Simulation summary

According to SevenNet-0 (machine-learned potential), the In_Cd defect (site 1 of 5) in Cd5 S6 Zn1 in Pm, No. 6 (substitution level 1/20) has an energy of substitution of -0.17 eV. According to LDA, the Be_Si defect in eulytite (bismuth orthosilicate) (substitution level 1/6) (remark: doubtful: it includes the strain energy of another functional's geometry) has an energy of substitution of 5.44 eV. At the HSE06 level, the Ni_Co defect in C1 Co2 Mn1 Sn1 in P4/mmm, No. 123 (substitution level 1/12) (remark: doubtful: it includes the strain energy of another functional's geometry) shows an energy of substitution of -0.43 eV. According to SevenNet-l3i5 (machine-learned potential), the Na_Ca defect (8-fold site) in Ca2 Ga1 Ir2 Si1 in P4mm, No. 99 (substitution level 1/8) has an energy of substitution of 1.06 eV.